{"compound": "Rb2CuAgZn2Se4", "space_group": "C2/m, monoclinic", "method": "PET-MAD-S 1.6 (machine-learned potential)", "remark": "doubtful: the cell and its end members may not have kept one structure", "energy of mixing from RbAgZnSe2 and RbCuZnSe2 in the Cmme structure [meV/atom]": -1.979}